Crystal  Symmetry  System  Functional  Result
C3Li4  #12  element: C  r²SCAN, with a core hole  site-averaged carbon 1s XPS binding energy calculated with a core hole 283.08 eV; site-to-site spread in C 1s binding energy (max − min) 2.34 eV
Mg16Co15PbGe16  I-42m  -  r²SCAN  V/N 15.8 Å³ per atom
Ti2SiAsTe2  P-4m2  -  r²SCAN  modulus of elasticity in shear 28 GPa; modulus of elasticity 68 GPa
SSi  #63  -  r²SCAN+D4  E_exf per unit area 33.0 meV/Å^2; IP of the freestanding monolayer 4.414 eV; net magnetic moment per unit area of a freestanding monolayer 0 μB per nm²; calculated monolayer Eg,dir − Eg 0.00 eV; calculated band gap shift of the free-standing single layer relative to the bulk 0.98 eV
Ge3Ti2(1 0 1) surface  #64  -  r²SCAN  E_surf 1.25 J/m²
Rh3Zr5  #193  -  r²SCAN  magnetic moment 0.00 Bohr magnetons per atom
B2 Mg0.5Hg0.5(1 1 0) surface  -  -  r²SCAN+rVV10  work function φ 4.07 eV
N2Sc3Si  #194  -  r²SCAN  {0001} Wulff area fraction 0.0 %
KTP-type AsKO5Sn  -  -  HSE  calculated lowest direct bandgap 4.27 eV
LaP7  #14  point defect Mn(P)  the study of a defect (r²SCAN, against HSE06's band edges)  E_f(defect) at EF = (EV + EC)/2 for the most favorable chemical potentials 2.28 eV
Mo2Nb3Ti4(0 1 -3) surface  #2  -  r²SCAN  work function φ 4.52 eV
Hf15NbO32  #1  -  r²SCAN  crystallographic density Dx 11.45 g/cc; energy above the convex hull of competing phases 131 meV per atom; E_coh 7.62 eV/atom
MnO9Sr3Ti2  #164  -  r²SCAN  elongation ratio of the Wulff shape 1; degree of flatness of the equilibrium particle shape 1.01; dominant facet family's share of the equilibrium crystal shape (ECS) area 29 %; Wulff-shape surface energy Σγ_hkl A_hkl/ΣA_hkl 1.28 J/m²; formation energy E_f of 5 nm NPs -3.070 eV/atom; sphericity of the Wulff shape 0.96
TcOs  P-6m2  no spin  r²SCAN  E_f -0.09 eV/atom
Dy2Sn2O7  Fd-3m  neutral O vacancy, O-rich  r²SCAN  E_form 4.19 eV
Nb2O8TiZn  #3  -  HSE  calculated lowest direct bandgap 4.20 eV; calculated band-gap energy (incl. SOC) 4.13 eV
Ag2GaInO4  #10  -  r²SCAN+rVV10  magnetic moment 0.00 Bohr magnetons per atom
orthorhombic CaTiO3  Pnma  ion: H, by: interstitial, directions: 3  r²SCAN (on a learned potential's structures, which DFT didn't relax again where its forces were small, with any size correction from that potential's own relaxations)  activation barrier for interstitial hydrogen migration in three dimensions 0.458 eV
CaN6Ti4  #12  -  r²SCAN  modulus of elasticity in shear 105 GPa; modulus of elasticity 262 GPa
InPtSc  #189  -  r²SCAN+rVV10  E_f -1.02 eV/atom
thoreaulite (O6SnTa2)  -  (1 0 0) facet  r²SCAN  E_surf 0.47 J/m²
Cu2In2Te3S  C2  (110) surface  r²SCAN+rVV10  E_surf 0.50 J/m²
B4Fe3  #71  -  r²SCAN  crystallographic density Dx 6.47 g/cc; energy above the convex hull of competing phases 71 meV per atom; E_coh 5.68 eV/atom; total DOS at the Fermi energy 0.26 per eV per atom
Be8Si8Sb15As  C2  -  HSEsol  E_f 0.00 eV/atom